DFT results

At the ωB97M-V/SMD//B3LYP-D4 level, hydrolysis of the Si–N bond in the SiBN cluster model Si(NH2)3-NHBH2 by H2O in aqueous solution (competing associative path, not the lowest found, 3 extra explicit waters, pure water) (remark: this method missed its lab check; ωB97M-V's Si-N barriers are far below those from measured etch rates) shows a Gibbs free energy barrier at 25 °C (largest rise from the reactants or any preceding minimum) of 109.1 kJ/mol.
At the DLPNO-CCSD(T)/CBS//B3LYP-D4 plus ωB97M-V/SMD solvation level, the acid-hydrolytic rupture of the Si–N linkage of Si(OH)3-NH2 (a molecular model of silicon nitride) by H3O⁺ in aqueous media (explicit solvation by 4 further H2O, 1 mol dm⁻³ etchant, by an associative mechanism) (remark: this method missed its lab check; ωB97M-V's Si-N barriers are far below those from measured etch rates) shows a Gibbs free energy barrier at 25 °C (largest rise from the reactants or any preceding minimum) of 33.5 kJ/mol and a log10(k_Eyring/s⁻¹) per bond at 25 °C with 1 mol/L etchant of 6.9.
At the LC-ωPBE-D3(BJ)/SMD//B3LYP-D4 level, Si–Si oxidation in Si(SiH3)3–SiH3 (Si cluster model) by CH3COOOH(aq) (oxidation in a single elementary step, 1 molar etchant, 3 more waters included explicitly) (remark: this method missed its lab check) shows a Gibbs free energy barrier at 25 °C (largest rise from the reactants or any preceding minimum) of 126.6 kJ/mol and a log10(k_Eyring/s⁻¹) per bond at 25 °C with 1 mol/L etchant of -9.4.
At the r2SCAN-D4/SMD//B3LYP-D4 level, aqueous Mo-O scission with H2PO4⁻ as the etching species (MoO2(OH)-OMoO2OH cluster for MoO3) (1 M etchant, 3 more waters treated explicitly, bond from the metal to the incoming group forms first) (remark: this method missed its lab check; the vibrations don't confirm a saddle; the metal has fewer neighbors than in many solids, so may react far more easily than its film; the metal may hold too few waters; ωB97M-V's barriers on metals are below measured ones; forms with a further bridge, which can be much lower, were left out) shows a Gibbs free energy barrier at 25 °C (largest rise from the reactants or any preceding minimum) of 29.0 kJ/mol and a log10(k_Eyring/s⁻¹) per bond at 25 °C with 1 mol/L etchant of 7.7.
According to r2SCAN-D4/SMD//B3LYP-D4, aqueous-phase scission of the silicon–oxygen bond in Si(OSiH3)(OH)F-OSiH3 (a molecular model for SiO2) by HF (3 added explicit waters, c(etchant) = 1 mol/L, associative path instead of the lowest path located) (remark: this method missed its lab check) has a Gibbs free energy barrier at 25 °C (largest rise from the reactants or any preceding minimum) of 38.2 kJ/mol.
At the ωB97M-V/SMD//B3LYP-D4 level, the aqueous cleavage of the Si-O bond of SiF2-O in the ring SiF2O(SiH2O) (a cluster model of strained SiO2) by F⁻ (3 further explicit waters, etchant at 1 mol/L, an alternative to the lowest path found, associative path) (remark: this method missed its lab check; rough, as a constrained structure stands in for a saddle) shows a Gibbs free energy barrier at 25 °C (largest rise from the reactants or any preceding minimum) of 45.3 kJ/mol.
According to ωB97M-V/SMD//B3LYP-D4, aqueous Si–N cleavage of the Si(NH2)3-NHSiH3 cluster model of SiN_x with water as the reactant and H2SO4 as the promoter (associative mechanism, 3 additional explicit waters, preformed etchant complex at 1 mol/L) (remark: this method missed its lab check; probably overstates the barrier, as another protonated group would leave first; another path, with a much lower barrier, may be taken instead; ωB97M-V's Si-N barriers are far below those from measured etch rates) has a Gibbs free energy barrier at 25 °C (largest rise from the reactants or any preceding minimum) of 36.2 kJ/mol and a log₁₀(k_TST/s⁻¹) per bond (25 °C, [preassociated etchant] = 1 M) of 6.4.
According to PBE0-D3(BJ)/SMD//B3LYP-D4, Si–H bond cleavage by H2O in the Si(GeH3)3–H cluster model of SiGe in aqueous solution (associative pathway in pure water, 3 extra explicit H2O) (remark: this method missed its lab check) has a Gibbs free energy barrier at 25 °C (largest rise from the reactants or any preceding minimum) of 130.5 kJ/mol and a log10(k_Eyring/s⁻¹) per bond at 25 °C in pure water of -10.1.
At the r2SCAN-D4/SMD//B3LYP-D4 level, the oxidative reaction of CH3C(O)OOH with the Ge–Ge linkage of Ge(OH)3–GeH3 (a molecular model of germanium) in aqueous medium (explicit solvation by 3 extra waters, 1 molar etchant, oxidation in more than one elementary step) (remark: this method missed its lab check; ωB97M-V's barriers for Ge and SiGe are far above those from measured etch rates) shows a Gibbs free energy barrier at 25 °C (largest rise from the reactants or any preceding minimum) of 65.3 kJ/mol and a log10(k_Eyring/s⁻¹) per bond at 25 °C with 1 mol/L etchant of 1.4.
At the LC-ωPBE-D3(BJ)/SMD//B3LYP-D4 level, aqueous Ge-Si scission with HF2⁻ as the etching species (Ge(SiH3)(OH)2-SiH3 cluster for SiGe) (explicit solvation by 2 further H2O, 1 mol dm⁻³ etchant, by an associative mechanism) (remark: this method missed its lab check; ωB97M-V's barriers for Ge and SiGe are far above those from measured etch rates) shows a Gibbs free energy barrier at 25 °C (largest rise from the reactants or any preceding minimum) of 149.5 kJ/mol and a log10(k_Eyring/s⁻¹) per bond at 25 °C with 1 mol/L etchant of -13.4.
At the ωB97M-V/C-PCM//B3LYP-D4 level, the aqueous cleavage of the Ge-Ge bond of GeH2(GeH3)-GeH3 (a cluster model of germanium) by F⁻ with NH4⁺ (3 further explicit waters, etchant at 1 mol/L, its parts already together, direct path with no adduct) (remark: this method missed its lab check; ωB97M-V's barriers for Ge and SiGe are far above those from measured etch rates) shows a Gibbs free energy barrier at 25 °C (largest rise from the reactants or any preceding minimum) of 150.8 kJ/mol and a log₁₀(k_TST/s⁻¹) per bond (25 °C, [preassociated etchant] = 1 M) of -13.6.
According to PBE0-D3(BJ)/SMD//B3LYP-D4, attack of HF2⁻ in water that cleaves the Si–N bond at the SiF-NH corner of a Si4(NH)6 cage (a model of silicon nitride with the other corners H-capped) (explicit solvation by 3 further H2O, 1 mol dm⁻³ etchant, by an associative mechanism) (remark: this method missed its lab check; ωB97M-V's Si-N barriers are far below those from measured etch rates) has a Gibbs free energy barrier at 25 °C (largest rise from the reactants or any preceding minimum) of 39.9 kJ/mol and a log10(k_Eyring/s⁻¹) per bond at 25 °C with 1 mol/L etchant of 5.8.
According to PBE0-D3(BJ)/SMD//B3LYP-D4, Si–O bond cleavage in SiF3-OSiH3 (a cluster model of SiO2) by H3PO4 together with H3O⁺ in aqueous solution (associative mechanism, 3 additional explicit waters, preformed etchant complex at 1 mol/L) (remark: this method missed its lab check; rough, as its top isn't a saddle) has a Gibbs free energy barrier at 25 °C (largest rise from the reactants or any preceding minimum) of 47.3 kJ/mol and a log₁₀(k_TST/s⁻¹) per bond (25 °C, [preassociated etchant] = 1 M) of 4.5.
At the r2SCAN-D4/SMD//B3LYP-D4 level, the aqueous cleavage of the Ga-O bond of [Ga(OH)3-OSi(OH)3]⁻ (a cluster model of a silicate of Ga) by OH⁻ (3 further explicit waters, etchant at 1 mol/L, hydrolysis) (remark: this method missed its lab check; continuum solvation is poor at so high a charge; the metal has fewer neighbors than in many solids, so may react far more easily than its film; the metal may hold too few waters; ωB97M-V's barriers on metals are below measured ones; forms with a further bridge, which can be much lower, were left out) shows a Gibbs free energy barrier at 25 °C (largest rise from the reactants or any preceding minimum) of 36.3 kJ/mol and a log10(k_Eyring/s⁻¹) per bond at 25 °C with 1 mol/L etchant of 6.4.
At the ωB97M-V/SMD//B3LYP-D4 level, the aqueous-phase reaction of the OH⁻ anion with the cyclic silicon nitride cluster Si(OH)2NH(SiH2NH)3 that breaks the Si–N bond of Si(OH)2-NH (explicit solvation by 3 further H2O, 1 mol dm⁻³ etchant, by an associative mechanism) (remark: this method missed its lab check; ωB97M-V's Si-N barriers are far below those from measured etch rates) shows a Gibbs free energy barrier at 25 °C (largest rise from the reactants or any preceding minimum) of 65.5 kJ/mol, a log10(k_Eyring/s⁻¹) per bond at 25 °C with 1 mol/L etchant of 1.3 and a base-10 logarithm of the second-order rate constant per bond in L/(mol·s) from the Eyring equation at 25 °C and infinite dilution of 2.7.
According to LC-ωPBE-D3(BJ)/SMD//B3LYP-D4, the aqueous cleavage of the Ti-O bond of Ti(OH)2F-OTi(OH)3 (a cluster model of TiO2) by HF2⁻ (3 further explicit waters, etchant at 1 mol/L, an alternative to the lowest path found, a path on which the metal first binds the new group) (remark: this method missed its lab check; the metal has fewer neighbors than in many solids, so may react far more easily than its film; the metal may hold too few waters; ωB97M-V's barriers on metals are below measured ones; forms with a further bridge, which can be much lower, were left out) has a Gibbs free energy barrier at 25 °C (largest rise from the reactants or any preceding minimum) of 55.5 kJ/mol.
At the LC-ωPBE-D3(BJ)/SMD//B3LYP-D4 level, the Si(NHSiH3)(OSiH3)(OH)-OSiH3 + F⁻ reaction in water (Si–O cleavage, silicon oxynitride cluster model) (explicit solvation by 3 further H2O, 1 mol dm⁻³ etchant, by an associative mechanism) (remark: this method missed its lab check) shows a Gibbs free energy barrier at 25 °C (largest rise from the reactants or any preceding minimum) of 78.1 kJ/mol and a log10(k_Eyring/s⁻¹) per bond at 25 °C with 1 mol/L etchant of -0.9.
At the ωB97M-V/SMD//B3LYP-D4 level, the aqueous cleavage of the Si-O bond of SiF3-OSi(NH2)3 (a cluster model of silicon oxynitride) by water (3 further explicit waters, in pure water, associative path) (remark: this method missed its lab check; a lower path may exist) shows a Gibbs free energy barrier at 25 °C (largest rise from the reactants or any preceding minimum) of 56.6 kJ/mol and a log10(k_Eyring/s⁻¹) per bond at 25 °C in pure water of 2.9.
According to r2SCAN-D4/SMD//B3LYP-D4, the aqueous cleavage of the In-N bond of InCl2(H2O)-NH2 (a cluster model of InN) by H3PO4 (3 further explicit waters, etchant at 1 mol/L, a path on which the metal first binds the new group) (remark: this method missed its lab check; the metal has fewer neighbors than in many solids, so may react far more easily than its film; the metal may hold too few waters; ωB97M-V's barriers on metals are below measured ones) has a Gibbs free energy barrier at 25 °C (largest rise from the reactants or any preceding minimum) of 65.9 kJ/mol and a log10(k_Eyring/s⁻¹) per bond at 25 °C with 1 mol/L etchant of 1.3.
According to LC-ωPBE-D3(BJ)/SMD//B3LYP-D4, the aqueous cleavage of the Si-O bond of SiF3-OB(OH)2 (a cluster model of borosilicate glass) by acid hydrolysis with H3O⁺ (3 further explicit waters, etchant at 1 mol/L, associative path) (remark: this method missed its lab check; a lower path may exist; probably too high, as the hydronium must stay beside the bond) has a Gibbs free energy barrier at 25 °C (largest rise from the reactants or any preceding minimum) of 68.9 kJ/mol and a log10(k_Eyring/s⁻¹) per bond at 25 °C with 1 mol/L etchant of 0.7.
According to LC-ωPBE-D3(BJ)/SMD//B3LYP-D4, the aqueous cleavage of the Si-N bond of Si(CH3)(OH)2-NHSiH3 (a cluster model of SiCN) by OH⁻ (3 further explicit waters, etchant at 1 mol/L, an alternative to the lowest path found, associative path) (remark: this method missed its lab check; ωB97M-V's Si-N barriers are far below those from measured etch rates) has a Gibbs free energy barrier at 25 °C (largest rise from the reactants or any preceding minimum) of 72.4 kJ/mol.
According to DLPNO-CCSD(T)/CBS//B3LYP-D4 plus ωB97M-V/SMD solvation, the SiH3-SnH3 + H2O2 reaction in water (Si–Sn bond oxidation, cluster model of SiGeSn) (explicit solvation by 3 extra waters, 1 molar etchant, oxidation in more than one elementary step) (remark: this method missed its lab check) has a Gibbs free energy barrier at 25 °C (largest rise from the reactants or any preceding minimum) of 121.4 kJ/mol and a log10(k_Eyring/s⁻¹) per bond at 25 °C with 1 mol/L etchant of -8.5.
At the ωB97M-V/C-PCM//B3LYP-D4 level, HF-induced Hf–O bond scission in HfF3-OSi(OH)3 (a cluster representing hafnium silicate) in water (extra explicit H2O: 3, etchant: 1 mol/L, path: alternative to lowest found, mechanism: metal binds incoming group first) (remark: this method missed its lab check; the metal has fewer neighbors than in many solids, so may react far more easily than its film; the metal may hold too few waters; ωB97M-V's barriers on metals are below measured ones; forms with a further bridge, which can be much lower, were left out) shows a Gibbs free energy barrier at 25 °C (largest rise from the reactants or any preceding minimum) of 56.3 kJ/mol.
According to PBE0-D3(BJ)/SMD//B3LYP-D4, the aqueous oxidation of the Si-Si bond of Si(OH)-Si across the dimer of a nine-atom cage cut from Si(100) and capped with H (a cluster model of silicon) by HO2⁻ (explicit solvation by 3 extra waters, 1 molar etchant, oxidation in more than one elementary step) (remark: this method missed its lab check) has a Gibbs free energy barrier at 25 °C (largest rise from the reactants or any preceding minimum) of 44.7 kJ/mol and a log10(k_Eyring/s⁻¹) per bond at 25 °C with 1 mol/L etchant of 5.0.